Computed values

a single Cl adatom on bare wurtzite ZnO(10-10) was studied in r²SCAN+rVV10 (remark: may depend on the cell and k-mesh), where its nearest-neighbour distance to Zn at the preferred adsorption site equals 2.36 Å, its adatom height at the lowest-energy site, relative to the outermost atom of the clean surface equals 1.81 Å, its Bader charge at the lowest-energy site equals -0.62 e and its magnitude of the adatom's Hirshfeld magnetic moment (spin only) at the lowest-energy site equals 0.00 μ_B.